Simulation summary

Task: estimate the rev-vdW-DF2 + harmonic transition-state theory result for outward nitrogen transport at the (10-10)-oriented ruthenium surface (3 N adatoms per cell (4.3 per nm²), the least tightly bound one going from its lowest-energy absorbed state 2.15–4.3 Å deep to the lowest-energy one up to 2.15 Å deep, the rest staying on the surface) (remark: not checked against measurements).
Answer: lg(k/s⁻¹) at 200 °C -1.5, lg(k/s⁻¹) at 300 °C 1.0 and lg(k/s⁻¹) at 400 °C 2.8

Q: What does DFT-HSE06 give for the Cuᵢ–Ca_Al pair in sapphire (Al₂O₃) (charge -1, spin 1/2, about C3 symmetry, nucleus: O with 4 Al at 1.85 to 1.99 Å, 3.45 Å from the atom with the most spin, mean of 3 alike) (remark: this charge is never the stable one)?
A: The p-projected spin magnetization within the atom's PAW sphere is 0.001 electrons.

Q: What does ωB97M-V/SMD//B3LYP-D4 give for the second transition state in the aqueous cleavage of the Si-N bond of SiF2-NH in the ring SiF2NH(SiH2NH)3 (a cluster model of silicon nitride) by H3PO4 (3 further explicit waters, etchant at 1 mol/L, associative path; at this point: Si-N breaks)?
A: The Si–N(leaving group) Wiberg bond index is 0.14, the intrinsic atomic orbital (IAO) charge on the Si center is 1.97 e and the intrinsic atomic orbital (IAO) charge of the departing nitrogen is -1.01 e.

Q: What does PBEsol ΔSCF on HSE06 geometries give for a Ga atom (bonded to 4 O at 1.82 to 1.88 Å; 2.7 Å from the defect's centre; 5.8 Å into the amorphous InGaZnO4 from the other interface) at an O vacancy (charge +2; 6.5 Å into the amorphous InGaZnO4 from the interface) in a stack of amorphous HfO₂ film on amorphous InGaZnO₄ (remark: atoms' shifts narrowly missed their lab check; one small model of the interface)?
A: The Ga 2p binding energy shift with respect to the same atom without the defect is 0.39 eV, the Ga 2p ΔBE, initial-state part (with defect minus without, same atom) is 0.43 eV and the contribution of final-state screening to the gallium 2p XPS shift compared with the same atom without the defect is -0.04 eV.